With v2-sregTM, we obtain for triclinic Al6GaP3As4 in P-1 a density of states within about 0.4 eV of the Fermi energy of 0.350 states/eV per atom. With r2SCAN, we obtain for the (110) face of tetragonal MgZr4Rh5 intermetallic in P4/mmm (9.2 Å thick film) an avg. NN distance rNN of 2.691 Å, a separation of the film's two opposite outermost atomic planes of 7.123 Å and a minimum distance between any two atoms of 2.530 Å.